Simulation summary

At the LDA level, TiO$_2$ (rutile) ((111)-oriented film under +1% biaxial strain, space group C2/c, axes of the ideal rutile cell with a ≤ b, single domain, 0 K, constant strain) (remark: the same calculation in r2SCAN+rVV10 missed its lab check; its symmetry isn't settled; undoped rutile TiO2 comes out much too soft) shows a lowest principal static permittivity of 201, a middle principal static permittivity of 264 and a highest principal static permittivity of 570.

At the r2SCAN level, an O atom (bonded to 1 In and 2 Zn; 3.96 Å from the defect) at an O vacancy (charge 0; the missing O was bonded to 1 In, 1 Ga and 1 Zn; nearest metals Ga at 1.6 Å, Zn at 1.7 Å, In at 2.3 Å, In at 3.0 Å and Zn at 3.1 Å) in amorphous In-Ga-Zn oxide (In:Ga:Zn = 4:2:3) (remark: not checked against measurements; a learned potential made the glass; with the core hole its sign may differ) shows an initial-state O 1s binding-energy shift (relative to its element's mean in the defect-free film) of -0.28 eV and an initial-state O 1s binding-energy shift (relative to the same atom without the defect) of 0.04 eV.